Calculations on an O vacancy near the interface of SiO2 on the polar faces of 4H-SiC (0.7 Å into the amorphous SiO2 from interface 2, the C face, (000-1), of 4H-SiC against SiO2, at a site bonded to 1 C + 1 Si) with HISS (remark: one site in one model; shallow levels aren't counted) yield a stable net charge throughout the forbidden gap of the 4H polytype of SiC of 0.00 e.